{"formula": "a-SiO2 surface at a coverage of 4.1 OH/nm²", "case": "band of the bend of OH bonded to Si (mixed with the antisymmetric Si-O stretch of O bonded to two Si; the lower in wavenumber of 2 such; one mode per cell) at the reacting site before the step O-H* + O-SiMe2(NMe2)* → (O)2SiMe2* + HNMe2 (earlier: SiMe2(NMe2)2 binds at O-H and loses NMe2 as HNMe2), simulation cell of 1.5 nm²", "xc": "r2SCAN+rVV10", "remark": "one small patch, and a learned potential made the glass", "band composition (share of the assigned motion) [%]": 61}